DFT results

| Compound | System | Method | Remark | Vacuum level (VL) shift due to the adsorbate, referenced to the adsorbate-free surface [eV] |
|---|---|---|---|---|
| a-SiO$_2$ (4.1 OH/nm²) | adsorbed product of the step O-H* + (O)2Si(OEt)2* → (O)3Si(OEt)* + EtOH (earlier: Si(OEt)4 binds at O-H and loses OEt as EtOH, then the grafted group loses OEt as EtOH to another O-H), coverage 0.69 per nm² | r2SCAN on r2SCAN+rVV10 geometries | one small patch, and a learned potential made the glass; the surface is metastable, as it has a lower form; the product may have lower forms | -0.10 |
| pristine monoclinic HfO$_2$(001) | reacted MoF6 (split into F4Mo (on Hf and O) and 2 × F (on Hf)), coverage 0.95 per nm² | r2SCAN on r2SCAN+rVV10 geometries | the surface is metastable, as it has a lower form; other products may be lower | 0.51 |